Calculated properties

free-standing (-111) slab of monoclinic (P21/c) ZrO$_2$ with 6 cation layers, unpassivated, 44 Å² cell containing 1 Be_Zr and 1 oxygen vacancy, dopants in the second cation layer from the surface
functional: PBEsol on r²SCAN+rVV10 geometries
remark: the same calculation in r2SCAN+rVV10 missed its lab check; includes a lasting rearrangement of the host; includes a move of the O vacancy to the surface
Be segregation energy relative to the film centre, negative when favourable: -0.663 eV per Be

isolated TiO$_2$(101) slab of 6 cation layers cleaved from bulk anatase (I41/amd), (2×1) slab cell, clean, 1 Be-for-Ti substitution and 1 V_O per 39 Å² surface unit cell, dopants in the surface cation plane
functional: r²SCAN on r²SCAN+rVV10 geometries
remark: the same calculation in r2SCAN+rVV10 missed its lab check
Be segregation energy relative to the film centre, negative when favourable: -0.959 eV per Be